First-principles data

Compound	Space group	Method	Formation energy [eV/atom]
RbK2P	Fm-3m, no. 225	PBEsol+D3(BJ)-ATM	-0.28